Q: What does hybrid DFT (HSE06) give for Nb2Ru3Sn2 (R3m, No. 160)?
A: The calculated widest gap near the Fermi level is 0.738 eV and the calculated gap between filled and empty levels is 0.738 eV.

Task: estimate the DFT-PBEsol result for a neutral Zn vacancy (6-fold site) in MgZn2WO6 (R3) (40-atom cell, from the pure elements).
Answer: formation energy 4.8 eV

Task: estimate the DFT-PBEsol result for KHSe3(001) surface (P-1, No. 2) (12.6 Å thick film).
Answer: electron affinity 3.9 eV

Task: estimate the PET-OMat-S (machine-learned potential) result for a neutral vacant gold site (next to 8 Au and 4 Zn) in Au5Ag4Zn4 (P-1, No. 2) (pure-element reservoirs, 26-atom supercell).
Answer: formation energy 0.5 eV

Task: estimate the DFT (r2SCAN) result for Cr3W2 (C2/m, No. 12).
Answer: formation energy 0.2 eV/atom

Task: estimate the DFT-PBEsol result for Ga5N2Sb3 (Cm, No. 8).
Answer: density of states within about 0.4 eV of the Fermi level 0.183 states/eV per atom

Q: What does r2SCAN+D3(BJ)-ATM give for Re substituting for Mg in orthorhombic MgSiN2 (Pna21) (12.5% Re) (remark: doubtful: differences from other cells or methods may come from unequal k-meshes, smearings or other settings)?
A: The largest spin moment on one atom is 0.454 μB.

Q: What does hybrid DFT (HSE06) give for La2Pd6B (P-3m1, No. 164)?
A: The density of states within about 0.2 eV of the Fermi level is 0.189 states/eV per atom.

Task: estimate the r2SCAN-L result for a neutral hafnium-on-niobium antisite defect (site 2 of 3) in HfNb6AlC4 (P-6m2, No. 187) (periodic cell with 48 atoms).
Answer: density of states within about 0.4 eV of the Fermi level 0.460 states/eV per atom

Task: estimate the vdW-DF-C09 result for a neutral vacant sulfur site in Zr2CS MAX phase (periodic cell with 32 atoms) (remark: doubtful: the average over energy may be far from the value at the Fermi level itself, and can even change the other way).
Answer: density of states within about 0.4 eV of the Fermi level 0.285 states/eV per atom

Q: What does N12-SX give for KLiZnTe2 (C2/m)?
A: The calculated smallest direct gap is 2.381 eV.

Task: estimate the hybrid DFT (HSE06) result for a sheet of TiSnPtS6 (Cm) (1 layer) (remark: doubtful: it includes the strain energy of another functional's geometry).
Answer: formation energy -0.8 eV/atom

Q: What does hybrid DFT (HSE06) give for a neutral Zn vacancy (site 2 of 3) in MgAu6Zn5 (C2/m) (24-atom cell) (remark: doubtful)?
A: The density of states within about 0.4 eV of the Fermi level is 0.209 states/eV per atom.

Q: What does PET-OMAD-S (machine-learned potential) give for Sc2Zn2Al(100) surface (P4/mbm, No. 127) (13.4 Å thick film)?
A: The surface energy is 1.5 J/m2.

Task: estimate the DFT-PBEsol result for Mg2AgGaSe4 (I-42m, No. 121).
Answer: elastic Debye temperature 217.7 K

Task: estimate the SOGGA result for a neutral vacant sulfur site (site 2 of 4) in MgZn3S2Se2 (P3m1, No. 156) (periodic cell with 64 atoms).
Answer: calculated widest gap near the Fermi level 1.268 eV and calculated gap between filled and empty levels 1.268 eV